Calculated properties

r2SCAN meta-GGA gives rhombohedral LaMg2Ni9 (R-3m) a mass per unit volume of 7.39 g/cc, an energy relative to competing phases of 8 meV per atom, an atomisation energy per atom of 4.28 eV per atom and a total DOS at the Fermi energy of 0.67 per eV per atom. In the lab, it shows a density of 7.11 g/cm³. a learned potential, on a structure that the potential relaxed and DFT didn't gives hexagonal LuScAl (P63/mmc) a MLIP-relaxed volume (no DFT relaxation) of 22.53 Å³ per atom, an E_f (MLIP energy and geometry, not DFT-relaxed) of -0.325 eV per atom and a MLP-predicted formation energy with respect to competing phases for a structure relaxed by the MLP only, without DFT of 18 meV per atom. r2SCAN meta-GGA predicts that O3-lithium chromite has a mass per unit volume of 4.36 g/cc and an atomisation energy per atom of 5.12 eV per atom. r2SCAN meta-GGA gives the (110) surface plane of orthorhombic Pb2BiVO6 (Cmc21) a specific surface energy of 0.2 J m⁻². r2SCAN meta-GGA gives trigonal Ca2AcPBr4 (P3m1) an incompressibility of 14 GPa. r²SCAN+rVV10 predicts that interstitial Ag in triclinic CdIn10SnTe12Se6 (P1) has a change in cell volume induced by one extra silver atom of 22.0 Å3 and a ΔM_tot of the cell on adding one Ag atom of 0.00 μB. r2SCAN meta-GGA predicts that rhombohedral LuAg4Sc3S8 (R3m) has a magnetic moment per atom of 0.0 μ_B/atom. r²SCAN+rVV10 predicts that tetragonal SrZnPF (P4/nmm) has a magnetic moment per atom of 0.0 μ_B/atom. r2SCAN meta-GGA gives hexagonal CsNb5W4Si18N36 (P-6) a magnetic moment per atom of 0.0 μ_B/atom. r²SCAN+rVV10 predicts that the (001) surface plane of triclinic Tl5Cu4Sc10S20 (P-1) has a work function Φ of 5.8 eV. r2SCAN meta-GGA predicts that orthorhombic MgAlTaWN4 (Pmn21) has a magnetic moment per atom of 0.0 μ_B/atom. r2SCAN meta-GGA gives tetragonal LiPr2Ni2 (P4/mbm) a shear modulus of 18 GPa and an elastic modulus (E) of 50 GPa. HSE06 hybrid DFT predicts that Th2CdZnAs2N2 (P4/nmm) has a calculated direct gap E_g^dir of 0.93 eV and a calculated band gap including spin-orbit coupling of 0.76 eV. r2SCAN meta-GGA predicts that cubic PdAl2 (Im-3m) has a volume per atom of 16 Å³ per atom. r2SCAN meta-GGA gives orthorhombic CuPdO2 (Pmmm) an E_f of -0.7 eV per atom. r²SCAN+U+rVV10 gives Mn2O2(SeO3) (P-1) an E_f of -1.5 eV per atom. r²SCAN+rVV10 gives In4Al4SbAs7 (P2) an incompressibility of 66 GPa. r²SCAN+rVV10 gives rhombohedral ordered Hg0.2Cd0.8Te (R3m) a volume per atom of 35 Å³ per atom. r²SCAN+U predicts that triclinic ScTi3O8 (P-1) has an E_f of -3.2 eV per atom. DFT (PBEsol) predicts that the (001) surface plane of monoclinic NbMoAs2S4 (P21/c) has a specific surface energy of 0.1 J m⁻². r²SCAN+rVV10 predicts that monoclinic CsTi6SnBi3 (C2/m) has a magnetic moment per atom of 0.0 μ_B/atom. r2SCAN meta-GGA gives cubic PdSbP (P213) a mass per unit volume of 7.44 g/cc, an energy relative to competing phases of 94 meV per atom, an atomisation energy per atom of 3.67 eV per atom and a total DOS at the Fermi energy of 0.16 per eV per atom. r²SCAN+rVV10 gives trigonal Al23O7 (P3m1) a flatness of the equilibrium crystal shape of 1.36, a relative area of the most exposed facet family in the Wulff construction of 41 %, a Wulff-shape surface energy Σγ_hkl A_hkl/ΣA_hkl of 1.22 J m⁻², a formation energy of a 5 nm nanoparticle of -1.087 eV per atom and a sphericity of the equilibrium crystal shape of 0.85. r2SCAN meta-GGA gives orthorhombic Sc3Os2Si3 (Cmcm) a volume per atom of 17 Å³ per atom.